Calculated properties

## O vacancy with added NH near the a-Al2O3/a-InGaZnO4 interface, 2.0 Å from interface 1 on the amorphous Al2O3 side
HSE06 results
remark: one site in one model
spin-only total magnetic moment of the supercell, charge state 0: 0.00 μ_B